Q: What does r²SCAN+rVV10//rev-vdW-DF2 give for AlHI2 on the Al-terminated (110) surface of D0₂₃ ZrAl3 (remark: the same calculation in rev-vdW-DF2 missed its lab check)?
A: The energy of adsorption (negative = exothermic) is -2.75 eV and the E_form (ref. Al(s), HI(g), H2(g)) is -4.20 eV.

Task: estimate the HSE06 on r²SCAN geometries result for yttrium-doped R3m InGaZnO4 with a dopant concentration of 1.4×10²¹ cm⁻³ (11.1% of the zinc sites) (crystalline, separate Ga and Zn layers, periodic dopants (q = 0), undoped r2SCAN cell, w/o SOC) (remark: not checked against measurements).
Answer: carrier group velocity at the Fermi surface divided by that of the pristine host band, corrected for the array's zone folding 1.02, spectral weight retained by the unfolded band at EF 97 %, Y contribution to the band at the Fermi level 1.1 % and site-projected band weight at the Fermi surface (replaced atom, before doping) 0.9 %

Q: What does rev-vdW-DF2//r²SCAN+rVV10 give for the reaction WF5* → WF4* + F* (further dissociation; following WF6 → WF5* + F*; the grafted W is bonded to one Ge of the surface) on bare Ge(100), with buckled dimers (p(2×2)) (1.28 nm² cell) (remark: not checked against measurements)?
A: The reaction energy (negative = exothermic) is 0.12 eV and the reaction energy to the product, at the best site found is 0.23 eV.

Q: What does DFT-r2SCAN give for the O atom (of those within 4 Å) whose 1s level changes most at an O vacancy holding one H (charge -1; with two electrons trapped on metals) in amorphous In-Ga mixed oxide with a molar In-to-Ga ratio of 1:2 (remark: such values missed their lab check; a learned potential made the glass; some sites may ionize in a larger cell; some sites aren't minima in HSE06; some sites include a lasting rearrangement of the glass; most sites are probably less stable than at charge +1)?
A: The mean absolute nuclear quadrupole coupling constant C_Q of oxygen-17 across 25 sites is 4.59 MHz, the lower end of the range of ¹⁷O C_Q magnitudes across 25 sites is 1.94 MHz, the ¹⁷O C_Q magnitude (max of 25 sites) is 6.25 MHz, the site-to-site variation in the absolute ¹⁷O quadrupole coupling constant C_Q (1σ, 25 sites) is 1.24 MHz, the mean ¹⁷O abs(C_Q), 5 sites bonded to 3 Ga is 5.19 MHz and the average absolute ¹⁷O quadrupole coupling constant C_Q for the 6 sites where O is bonded to 2 In and 1 Ga is 4.81 MHz.

Task: estimate the r²SCAN on HSE06 geometries result for a pair made of La replacing Zr and Ta replacing Zr in monoclinic ZrO2 (P2_1/c) (charge +1, spin 1/2, about C1 symmetry, nucleus: Zr with 7 O at 2.01 to 2.38 Å, 2.22 Å from the atom with the most spin) (remark: hardly checked against measurements for such a metal; a lower, rearranged state exists; the isotropic part is numerically unsure by about 3 MHz; the isotropic part lacks core polarization; in a test radical the isotropic part was over 25% off the all-electron value).
Answer: ⁹¹Zr Fermi contact term A_iso 3.34 MHz

Task: estimate the DFT-r2SCAN result for In on C's site in WC (P-6m2).
Answer: Bader charge on In -0.09 e, μ(In) 0 μB, trace of the relaxation volume tensor 17.9 Å^3, minimum In-W distance 2.41 Å and minimum In-C distance 2.85 Å

Q: What does RPBE//rev-vdW-DF2 give for atomic H adsorbed on Al-terminated RuAl(100) precovered with 11.2 CO per nm² (1.07 nm² cell) (remark: the same calculation in rev-vdW-DF2 missed its lab check on clean surfaces; an adsorbed state may be short-lived)?
A: The energy of formation from H2(g) is 0.00 eV and the adsorption energy relative to that on the clean surface (positive = destabilized) is 0.16 eV.

Q: What does RPBE//r²SCAN+rVV10 give for the ligand transfer F* + GeCl4 → Cl* + GeFCl3, which hands Cl to a top Al atom (originally bonded to 5 F) on 5-coordinate surface site on α-AlF3(01-12) (1.92 nm² surface cell) (remark: not checked against measurements; the ligand ends on another atom)?
A: The ΔE_rxn from the most strongly bound state found to the separated products is 0.34 eV.

Q: What does HSE06 ΔSCF on r²SCAN+rVV10 geometries give for a C atom (bonded to 3 H and C; one of 3 alike) of intact adsorbed tBuOH on amorphous HfO2 with 6.7 OH groups/nm² (surface coverage 0.84 nm⁻²) (remark: its lab check passed, but had no case like this; one small patch, and a learned potential made the glass)?
A: The binding energy Eb of the carbon 1s level with respect to the vacuum level of the surface without adsorbates (calibrated to one measured line) is 289.80 eV.

Task: estimate the rev-vdW-DF2 result for the reaction cyclo[C(CH3)(NCH3)N(CH3)SiH]* → SiHN(C(CH3)(NCH3))(CH3)* on Ni/Si-terminated NiSi(010) (axes b < a < c).
Answer: length of the breaking C-Si bond in the transition state 2.20 Å, ν_imag of the transition state (magnitude, slab frozen) 267 1/cm, net adsorbate charge at the transition state from Bader analysis -0.79 e and zero-point energy correction to the forward activation energy -0.01 eV

Q: What does optB88-vdW//rev-vdW-DF2 give for the reaction Hf(NH2)CpCl2* → HfCp(NH)Cl2* + H* on Hf/N-terminated HfN(100) (remark: the same calculation in rev-vdW-DF2 missed its lab check; the barrier may be too low, as DFT didn't follow the whole path)?
A: The ETS − EIS, with the adsorbed reactant as initial state is 1.31 eV.

Task: estimate the LAK on r²SCAN geometries result for a Ga atom (bonded to 4 O; to 5 O without the defect; 2.64 Å from the defect) at an O vacancy with two H 4.0 and 5.8 Å away (charge +2; as one H on metal and a hydroxyl; the missing O was bonded to 3 Ga; the metals nearest to the vacant site are Ga at 2.1 Å, Ga at 2.2 Å, Ga at 2.6 Å, Ga at 2.8 Å and Ga at 3.0 Å) in amorphous In-Ga oxide (In:Ga = 1:5) (remark: such values missed their lab check; a learned potential made the glass; includes a lasting rearrangement of the glass).
Answer: quadrupole interaction constant C_Q of the ⁷¹Ga nucleus 23.3 MHz

Task: estimate the optB88-vdW//rev-vdW-DF2 result for the reaction IrCp(CO)2* → Ir(CO)2* + (Cp)* on Ir(211) precovered with 7.7 O per nm² (surface cell area 1.82 nm²) (remark: the same calculation in rev-vdW-DF2 missed its lab check on clean surfaces' barriers; the barrier may be too high, as the path starts above the reactants' lowest state; no saddle was found on the path).
Answer: peak energy of the proposed reaction pathway with respect to the gaseous reactant -1.69 eV

Task: estimate the DFT-r2SCAN result for a Ga atom (bonded to 5 O at 1.88 to 2.04 Å) in amorphous In-Ga mixed oxide with a molar In-to-Ga ratio of 3:1 (melt-quench model no. 8, without defects) (remark: such values missed their lab check; a learned potential made the glass).
Answer: quadrupole interaction constant C_Q of the ⁷¹Ga nucleus 18.2 MHz and electric field gradient asymmetry parameter 0.53

Q: What does PBEsol on rescaled r²SCAN geometries give for a freestanding 1.13 nm (110) film of MoSi2 (I4/mmm) (thickness: 5 atomic layers, top-side adsorbate: ordered Cl at 5.6 atoms/nm², temperature: 300 K, transport direction: [1-1-1]) (remark: not checked against measurements)?
A: The ballistic conductance per unit width G/W is 5.91 G₀/nm, the ballistic conductance per unit cross-sectional area is 0.405 ×10¹⁵ S/m², the conductance per unit cross section relative to bulk in the ballistic limit is 2.60, the conductivity ratio σ/σ_bulk assuming equal, constant relaxation times is 1.59 and the fraction of the adsorbate-free film's ballistic conductance along the same lattice direction is 1.18.

Task: estimate the transition-state theory on RPBE//r²SCAN+rVV10 result for the etch step (*N)2(*NH)Si(NH2) + HF(g) → (*N)2SiF(NH2)···*NH2 (HF adding across the Si-N back bond (to *NH), with a neighbouring group of the surface as the proton's relay) on amorphous Si3N4 with 4.3 NH2 and 4.3 NH per nm² (at the Si that starts bonded to N at 1.71, N at 1.71, N at 1.81 and N at 1.85 Å, 1.16 nm² cell) (remark: r2SCAN+rVV10 missed its lab check on barriers; a higher saddle may lie on the way; its edge-sharing tetrahedra may be unusually reactive; one patch of a glass that a learned potential made; one site of one small amorphous model; the saddle covers only a later part of the step; the surface is metastable, as it has a lower form).
Answer: log10 of the elementary-step rate per free surface site in s⁻¹ from the gas at p = 1 Torr and T = 250 °C -8.7, log10 of the elementary-step rate per free surface site in s⁻¹ from the gas at p = 1 Torr and T = 600 °C -4.3, log₁₀[k(25 °C)/s⁻¹] for reaction from the adsorbed complex -14.1, log₁₀[k(250 °C)/s⁻¹] for reaction from the adsorbed complex -2.3 and log₁₀[k(600 °C)/s⁻¹] for reaction from the adsorbed complex 4.1

Task: estimate the DFT-r2SCAN result for Cd replacing Sc in ScAl7N8 (Cm) (alloy with ordered site occupancies) (remark: the spin is unsure).
Answer: unpaired-spin count for q = +1 2, unpaired-spin count for q = 0 1 and unpaired-spin count for q = -1 0.0

Q: What does transition-state theory on r²SCAN+rVV10 give for the reaction Te-O + NH3 → Te-NH2 + H-O of one molecule with one Te-O bond in glassy TeO2 (one bond chosen as representative, 1.99 Å long, coordination 4 O at the attacked Te and 2 Te at the leaving O, angle at that O 123°) (remark: not checked against measurements; a learned potential made the glass; other bonds change too; may be several orders of magnitude too high; the attacked bond doesn't fully break; no tunnelling or back reaction)?
A: The base-10 logarithm of the per-bond reaction rate in s⁻¹ under equilibrium with the gas phase (p = 1 bar, T = 25 °C) is -23.2.

Q: What does DFT-r2SCAN give for an O atom (bonded to 2 Ga and 1 Zn; 3.37 Å from the defect) at an O vacancy (charge +2; the missing O was bonded to 3 Ga; nearest metals Ga at 2.0 Å, Ga at 2.2 Å, Ga at 2.2 Å, Ga at 3.1 Å and Ga at 3.6 Å) in amorphous Ga-Zn mixed oxide with a molar Ga-to-Zn ratio of 5:1 (remark: such values missed their lab check; a learned potential made the glass)?
A: The ¹⁷O NMR quadrupolar coupling parameter C_Q is 5.18 MHz and the electric field gradient asymmetry parameter is 0.14.

Q: What does HSE06 ΔSCF on r²SCAN+rVV10 geometries give for a C atom (in C4H13N2O3Si; bonded to 2 H, N and O) of the adsorbed product of the step O-SiH(NMe2)2* + O3 → O-SiH(NMe2)(NMeCH2-OOOH)* (earlier: SiH(NMe2)3 binds at O-H and loses NMe2 as HNMe2) on α-cristobalite SiO2(101) slab with single (Q3) silanols at a coverage of 4.9 nm⁻² (surface coverage 0.61 nm⁻²) (remark: its lab check passed, but had no case like this; the product may have lower forms)?
A: The binding energy Eb of the carbon 1s level with respect to the vacuum level of the surface without adsorbates (calibrated to one measured line) is 293.08 eV.

Q: What does DFT-r2SCAN give for a Zn atom (bonded to 4 O; 3.20 Å from the defect) at an O vacancy (charge +2; the missing O was bonded to 2 Ga and 2 Zn; nearest metals Zn at 2.1 Å, Ga at 2.5 Å, Ga at 2.6 Å, Ga at 2.6 Å and Zn at 2.7 Å) in amorphous Ga-Zn oxide (Ga:Zn = 1:2) (remark: not checked against measurements; a learned potential made the glass; without the cell's charged background, about 0.2 eV higher per unit of positive charge; with the core hole its sign may differ)?
A: The initial-state Zn 1s core-level binding energy shift relative to the Zn average in the defect-free film is -0.53 eV and the initial-state contribution to the Zn 1s binding energy shift, referenced to the same atom with no defect present is -0.43 eV.

Task: estimate the DFT-r2SCAN result for Ta migration by the vacancy mechanism in rutile SnO2 (P42/mnm) (path: the lowest for long-range travel along one line, on Sn's site, paired with a vacancy of Sn, charge -3) (remark: not checked against measurements).
Answer: Em(ΔV/V0 = -1.5%, hydrostatic strain) 3.793 eV, Em(ΔV/V0 = +1.5%, hydrostatic strain) 3.760 eV, migration energy at -2% biaxial strain in the (001) plane 3.769 eV, migration energy at +2% biaxial strain in the (001) plane 3.602 eV, migration energy at -1% strain under uniaxial stress along [100], most favorable orientation 3.692 eV and migration energy at +1% strain under uniaxial stress along [100], most favorable orientation 3.682 eV

Q: What does DFT-HSE06 give for Mo replacing Ga in beta-Ga2O3 (C2/m) (charge +1, spin 1, on the Ga site with 6 O at a mean 2.00 Å, about C1 symmetry, nucleus: Ga with 6 O at 1.92 to 2.13 Å, 3.16 Å from the atom with the most spin)?
A: The e²qQ/h for ⁶⁹Ga is 12.2 MHz, the asymmetry parameter η is 0.39, the ∫(ρ↑ − ρ↓) dV over the atom's Voronoi cell is 0.007 electrons, the s-orbital spin population in the atom's PAW sphere is 0.005 electrons and the p-orbital spin population in the atom's PAW sphere is 0.002 electrons.

Task: estimate the rev-vdW-DF2 on r²SCAN+rVV10 geometries result for one CO2 molecule in glassy GeSe2 (at the minimum-energy site of one simulation cell, centre 3.14 Å from the closest atom of the guest-free glass, closest contact C···Se = 3.28 Å) (remark: not checked against measurements; a learned potential made the glass).
Answer: gas insertion energy E_ins (w.r.t. the free gas, negative for binding) -0.38 eV